Calculated properties

formula; symmetry; theory; onset of strong absorption (10 per μm) [eV]; reflectance at 589 nm [%]; refractive index at 589 nm; extinction coefficient at 589 nm; refractive index at 193 nm; extinction coefficient at 193 nm
SrSbO3; C2/m; revM06; 4.581; 12.57; 2.099; 0.000; 2.253; 0.294